First-principles data

At the DFT (r2SCAN) level, In_Si point defect close to the interface of amorphous SiO2 on amorphous InGaZnO4 (distance to interface 1 = 5.5 Å, in a-SiO2, O coordination number 4) (remark: one site in one model; the same calculation in HSE06 missed its lab check) shows a (0/-1) charge transition level above the a-InGaZnO4 VBM of 0.21 eV.